Computed values

At the r2SCAN level, Zr2NiRh (space group P21/m) shows an interband ε2 at 3 eV of 18 and an interband ε2 at 5 eV of 11.
According to r2SCAN, rhombohedral HfSc4N4 (space group No. 166) has an interband ε2 at 0.5 eV of 39, an interband ε2 at 0.75 eV of 34, an interband ε2 at 1 eV of 32, an interband ε2 at 1.25 eV of 25, an interband ε2 at 1.5 eV of 9.2 and an interband ε2 at 2 eV of 3.4.